When In5ICl4 in C2/m is calculated with r²SCAN+rVV10, the calculated direct gap Eg,dir with spin-orbit coupling included is 1.01 eV.
We ran r²SCAN+rVV10 on monoclinic Bi2SeSI2 in Pm and found that its calculated direct gap Eg,dir with spin-orbit coupling included is 1.04 eV.
When orthorhombic CeThTiN4 in Cmcm is calculated with r2SCAN, the calculated direct gap Eg,dir with spin-orbit coupling included is 0.36 eV.
We ran r²SCAN+rVV10 on monoclinic Rb2Cu2HgCl6 in C2/m and found that its calculated direct gap Eg,dir with spin-orbit coupling included is 0.49 eV.
We ran r2SCAN on monoclinic lead thiosilicate (Pb2SiS4) in P21/c and found that its calculated direct gap Eg,dir with spin-orbit coupling included is 2.10 eV.
When orthorhombic CaYAgTeSe2 in Cmcm is calculated with r²SCAN+rVV10, the calculated direct gap Eg,dir with spin-orbit coupling included is 1.13 eV.
We ran r2SCAN on monoclinic AcTc2O8Br in C2/m and found that its calculated direct gap Eg,dir with spin-orbit coupling included is 2.27 eV.
When cubic Na3SbTe3 in P213 is calculated with r²SCAN+rVV10, the calculated direct gap Eg,dir with spin-orbit coupling included is 1.57 eV.
We ran r2SCAN on monoclinic BiMoO4Br in C2/m and found that its calculated direct gap Eg,dir with spin-orbit coupling included is 2.53 eV.
We ran r²SCAN+rVV10 on monoclinic Na2Sc2HfSe6 in C2/m and found that its calculated direct gap Eg,dir with spin-orbit coupling included is 1.98 eV.
We ran r2SCAN on triclinic PbCdAs2O7 in P-1 and found that its calculated direct gap Eg,dir with spin-orbit coupling included is 3.52 eV.
We ran r²SCAN+rVV10 on orthorhombic RbY2AgTe4 in Cmcm and found that its calculated direct gap Eg,dir with spin-orbit coupling included is 1.14 eV.
When orthorhombic SrTe3 in Pnma is calculated with r²SCAN+rVV10, the calculated direct gap Eg,dir with spin-orbit coupling included is 1.10 eV.
We ran r²SCAN+rVV10 on Pb5InBr11 in C2/m and found that its calculated direct gap Eg,dir with spin-orbit coupling included is 2.15 eV.
When orthorhombic Cs2PbTa2O7 in Imm2 is calculated with r2SCAN, the calculated direct gap Eg,dir with spin-orbit coupling included is 3.76 eV.
When tetragonal K7Au3O2 in I4/mmm is calculated with r2SCAN, the calculated direct gap Eg,dir with spin-orbit coupling included is 0.84 eV.
When monoclinic TlSrF5 in C2/c is calculated with r2SCAN, the calculated direct gap Eg,dir with spin-orbit coupling included is 3.57 eV.
When monoclinic K3La2BiS6 in C2/m is calculated with r²SCAN+rVV10, the calculated direct gap Eg,dir with spin-orbit coupling included is 2.77 eV.
We ran r2SCAN on orthorhombic RbCaPbF7 in Cmcm and found that its calculated direct gap Eg,dir with spin-orbit coupling included is 3.84 eV.
We ran r2SCAN on trigonal AgTa(AsO4)2 in P-3m1 and found that its calculated direct gap Eg,dir with spin-orbit coupling included is 3.36 eV.
We ran r2SCAN on monoclinic PbPdSi(P2O7)2 in P21/m and found that its calculated direct gap Eg,dir with spin-orbit coupling included is 2.45 eV.
We ran r²SCAN+rVV10 on Pb4SnSe5 in R-3m and found that its calculated direct gap Eg,dir with spin-orbit coupling included is 0.08 eV.
We ran r2SCAN on monoclinic Ac2O2(SO4) in C2/c and found that its calculated direct gap Eg,dir with spin-orbit coupling included is 5.49 eV.
We ran r²SCAN+rVV10 on triclinic Tl3SiTe3 in P-1 and found that its calculated direct gap Eg,dir with spin-orbit coupling included is 1.04 eV.
When trigonal RbBiHgCl6 in P-31c is calculated with r²SCAN+rVV10, the calculated direct gap Eg,dir with spin-orbit coupling included is 3.38 eV.
When Tl2CeU3O12 in R-3m is calculated with r2SCAN, the calculated direct gap Eg,dir with spin-orbit coupling included is 1.72 eV.
When AgPt2Se3 in P-3m1 is calculated with r2SCAN, the calculated direct gap Eg,dir with spin-orbit coupling included is 0.35 eV.
We ran r²SCAN+rVV10 on orthorhombic AlSeI in Pca21 and found that its calculated direct gap Eg,dir with spin-orbit coupling included is 3.13 eV.
When monoclinic LaTiTa3O11 in C2 is calculated with r2SCAN, the calculated direct gap Eg,dir with spin-orbit coupling included is 3.46 eV.
When triclinic BaCaSn2Cl8 in P-1 is calculated with r²SCAN+rVV10, the calculated direct gap Eg,dir with spin-orbit coupling included is 3.80 eV.
When Cs2GaSb2 in Pnma is calculated with r²SCAN+rVV10, the calculated direct gap Eg,dir with spin-orbit coupling included is 1.18 eV.
When NaSn2 in C2/m is calculated with r2SCAN, the calculated direct gap Eg,dir with spin-orbit coupling included is 0.34 eV.